According to HISS, monoclinic Y5O7 (space group #12) (under uniaxial strain of +1.5% in the [010] direction) has a volume per atom of 13.6 Å3/atom.

According to SCAN, tetragonal Zr8C4S (space group #115) has a DOS near E_F (about ±0.4 eV) of 0.449 states/eV per atom.